Computed values

Calculations on NaZnP (P4/nmm, no. 129) with DFT-r2SCAN yield a mean longitudinal polar phonon of 36 meV.